First-principles data

compound & space group & method & remark & result \\
\hline
Y₂MnPt₃Si₄ & P4̄m2, tetragonal & r2SCAN meta-GGA & metallic, and in good metals electrons carry most of the heat & bulk-to-shear modulus ratio 2.38; speed of sound (longitudinal) 5.03 km/s; transverse elastic wave velocity vt 2.61 km/s; vm 2.92 km/s; Debye temperature 338 K; minimum lattice contribution to the thermal conductivity 0.86 W/(m·K) \\
Nd₃Mn₄Sn₄ & Immm, orthorhombic & r2SCAN meta-GGA & - & Nd 5d partial density of states at the Fermi level per eV per Nd atom 0.81; Mn 3d partial density of states at the Fermi level per eV per Mn atom 0.50; Sn 5s partial density of states at the Fermi level per eV per Sn atom 0.011; Sn 5p partial density of states at the Fermi level per eV per Sn atom 0.14 \\
Ag₃SiTe₄ & I4̄2m, tetragonal & r2SCAN+rVV10 & - & imaginary dielectric function ε2 (interband only) at 3 eV 5.7; imaginary dielectric function ε2 (interband only) at 5 eV 9.1 \\
Zn2Ga5Al5 & C2/m & r2SCAN meta-GGA & - & E_f 0.12 eV atom⁻¹ \\